the study of doping limits (r²SCAN, against HSE06's band edges) run on RaBaZr₂O₆ (space group P4/mmm) finished: lowest Fermi level attainable by p-type doping, referenced to the VBM = 0.90 eV, upper limit of the Fermi level under n-type doping, measured down from the CBM = -0.59 eV